Computed values

| Formula | Symmetry | System | Functional | Remark | Result |
|---|---|---|---|---|---|
| Al3Hf | I4/mmm | free-standing [100] NW (diameter 0.47 nm), tI8 D0₂₂ lattice, 4 atoms per period, as Al3Hf, at 300 K, current parallel to the wire | RPBE on rescaled r²SCAN geometries | not checked against measurements; functionals differ widely on its moments; another spin state competes | ballistic conductance 3.74 G₀; ballistic conductance per cross-sectional area 1.63 ×10¹⁵ S/m²; ratio to the bulk's ballistic conductance per area 3.19; ratio to the bulk's conductivity (at the same constant relaxation time) 2.13 |
| Mo3Si | Pm-3n | free-standing [100] NW (diameter 0.96 nm), 24 atoms/cell, cell formula Mo18Si6, 300 K, I ∥ wire axis | r²SCAN | not checked against measurements; magnetic here, unlike the bulk, perhaps spuriously | ballistic conductance (Fermi level shifted by -0.2 eV) 6.09 G₀; ballistic conductance (Fermi level shifted by -0.1 eV) 6.90 G₀; ballistic conductance (Fermi level shifted by +0.1 eV) 6.69 G₀; ballistic conductance (Fermi level shifted by +0.2 eV) 7.94 G₀ |
| HfSi2 | Cmcm | free-standing [001] NW (diameter 0.58 nm), 6 atoms/cell, cell formula Hf2Si4, 300 K, I ∥ wire axis | r²SCAN | not checked against measurements; its moments are unsure; another spin state competes | ballistic conductance 2.02 G₀; ballistic conductance per cross-sectional area 0.588 ×10¹⁵ S/m²; ratio to the bulk's ballistic conductance per area 1.41; ratio to the bulk's conductivity (at the same constant relaxation time) 1.31 |
| Pd2Al3 | P-3m1 | free-standing [10-10] NW (diameter 0.44 nm), 7 atoms/cell, cell formula Al4Pd3, 300 K, I ∥ wire axis | PBEsol on rescaled r²SCAN geometries | not checked against measurements; partly reconstructed from the ideal cut; run without spin, though it may be magnetic | ballistic conductance (Fermi level shifted by -0.2 eV) 1.00 G₀; ballistic conductance (Fermi level shifted by -0.1 eV) 1.04 G₀; ballistic conductance (Fermi level shifted by +0.1 eV) 1.96 G₀; ballistic conductance (Fermi level shifted by +0.2 eV) 1.43 G₀ |
| Ni | Fm-3m | free-standing 0.99 nm diameter [110] nanowire, 18 atoms per repeat, 300 K, current along the wire | GGA-PBEsol | not checked against measurements | ballistic conductance (Fermi level shifted by -0.2 eV) 15.1 G₀; ballistic conductance (Fermi level shifted by -0.1 eV) 15.2 G₀; ballistic conductance (Fermi level shifted by +0.1 eV) 15.1 G₀; ballistic conductance (Fermi level shifted by +0.2 eV) 15.0 G₀ |
| Co | P63/mmc | free-standing [2-1-10] NW (diameter 1.52 nm), longitudinal transport at 300 K, 43 atoms per period | r²SCAN on rescaled PBEsol geometries | not checked against measurements; a lower magnetic state may have been missed | ballistic conductance 27.2 G₀; ballistic conductance per cross-sectional area 1.14 ×10¹⁵ S/m²; ratio to the bulk's ballistic conductance per area 1.08; ratio to the bulk's conductivity (at the same constant relaxation time) 1.09; share of the ballistic conductance in the majority spin channel 53 % |
| Al | Fm-3m | free-standing [111] NW (diameter 2.41 nm), longitudinal transport at 300 K, 199 atoms per period | RPBE on rescaled r²SCAN geometries | not checked against measurements; the k-mesh may miscount a channel | ballistic conductance (Fermi level shifted by -0.2 eV) 39.6 G₀; ballistic conductance (Fermi level shifted by -0.1 eV) 33.0 G₀; ballistic conductance (Fermi level shifted by +0.1 eV) 43.4 G₀; ballistic conductance (Fermi level shifted by +0.2 eV) 45.8 G₀ |
| ScAl | Pm-3m | free-standing [111] NW (diameter 0.58 nm), 8 atoms/cell, cell formula Al4Sc4, 300 K, I ∥ wire axis | r²SCAN | not checked against measurements; partly reconstructed from the ideal cut; magnetic here, unlike the bulk, perhaps spuriously | ballistic conductance (Fermi level shifted by -0.2 eV) 1.67 G₀; ballistic conductance (Fermi level shifted by -0.1 eV) 1.04 G₀; ballistic conductance (Fermi level shifted by +0.1 eV) 1.57 G₀; ballistic conductance (Fermi level shifted by +0.2 eV) 2.52 G₀ |